the reaction CHC* → C2* + H* on Mo(321) by optB88-vdW//rev-vdW-DF2 (remark: the same calculation in rev-vdW-DF2 missed its lab check) -> forward activation barrier from the adsorbed reactant 0.76 eV
CO2* → CO* + O* on Ir(111) with 9.7 × 10¹⁴ O atoms/cm² present beforehand, A = 1.03 nm² by rev-vdW-DF2 (remark: this method missed its lab check on clean surfaces' barriers; the layer rearranges into a higher form than its reference, and a lower one may exist; the search may have missed a lower arrangement of the layer) -> forward activation barrier from the adsorbed reactant 1.85 eV, reverse barrier referenced to the products adsorbed separately 0.81 eV, transition-state energy relative to the gas-phase reactant 1.64 eV, change in apparent activation energy relative to the clean surface, both measured from the gas phase 1.32 eV
surface reaction CH3CH2CH2C_ads → CH3CH2CHC_ads + H_ads on single-crystal Ru(10-11) by optB88-vdW//rev-vdW-DF2 (remark: the same calculation in rev-vdW-DF2 missed its lab check) -> forward activation barrier from the adsorbed reactant 0.58 eV
the reaction Mo(N(CH3)2)3(NH)* → Mo(HN(CH3)2)(N(CH3)2)2N* on Mo/N-terminated β-Mo2N(001) by optB88-vdW//rev-vdW-DF2 (remark: the same calculation in rev-vdW-DF2 missed its lab check) -> forward activation barrier from the adsorbed reactant 1.47 eV
the reaction NO* → N* + O* on N-terminated ε-TaN(10-11) by rev-vdW-DF2 (remark: this method missed its lab check) -> forward activation barrier from the adsorbed reactant 0.24 eV
Al(C2H5)3Cl* → Al(C2H5)2Cl* + C2H5* on Al-terminated θ-CuAl2(001) by rev-vdW-DF2 (remark: this method missed its lab check) -> forward activation barrier from the adsorbed reactant 0.36 eV
elementary step star-C4(ads) → CCC(ads) + C(ads) on the Si termination of CoSi2(111), star-C4: three bare carbon atoms around a fourth by rev-vdW-DF2 (remark: this method missed its lab check; the surface itself rearranges) -> forward activation barrier from the adsorbed reactant 1.32 eV
reaction Ti(N(CH3)2)2* → Ti(CH3NCH2)(N(CH3)2)* + H* on N/Ti-terminated TiN(100) by RPBE//rev-vdW-DF2 (remark: the barrier may be too low, as DFT didn't follow the whole path; the top lies below the separated reactants or products) -> forward activation barrier from the adsorbed reactant 0.43 eV